We ran HSE on rhombohedral potassium niobate (space group R3m) (+2% biaxial strain in the (0001) plane, other dimensions held) and found that its theoretical direct band gap is 5.143 eV.